Calculated properties

- fully Cl-covered Si(111) (one terminal Cl per top Si), surface Si atom (bonded to 4 Si; 2.8 Å below the surface's top heavy atom; one of 9 alike): r2SCAN ΔSCF on r2SCAN+rVV10 geometries core-level Si 2p3/2 binding energy (from the vacuum level, calibrated to one measured line) 104.90 eV, core-level Si 2p3/2 binding-energy shift (relative to the substrate's own line) -0.17 eV, initial-state part of the Si 2p3/2 shift (relative to the substrate's own line) -0.26 eV, final-state (screening) part of the Si 2p3/2 shift (relative to the substrate's own line) 0.09 eV
- Cl-covered α-cristobalite SiO2(101) (Cl coverage = 4.9 nm⁻²), surface Si atom (bonded to 3 O and Cl; 2.4 Å below the surface's top heavy atom; one of 4 alike): PBEsol ΔSCF on r2SCAN+rVV10 geometries (remark: its lab check passed, but had no case like this) core-level Si 2p3/2 binding energy (from the vacuum level, calibrated to one measured line) 108.93 eV, core-level Si 2p3/2 binding-energy shift (relative to the substrate's own line) 0.16 eV